Simulation summary

Within HSE06, BaRh2Zn (11-20) (R3m, No. 160) (6.6 Å thick) is found to have a WF of 2.95 eV.
The (110) surface of Sc3CoIn2 (P4/mmm) (9.0 Å film) was studied in LDA, where its WF equals 4.03 eV.
Within r2SCAN, Ta3WMo (0 1 0) (C2/m, No. 12) (4.5 Å thick) is found to have a WF of 4.64 eV.
TiPo (10-10) (P6_3/mmc, No. 194) (6.4 Å thick) was studied in r2SCAN, where its WF equals 3.91 eV.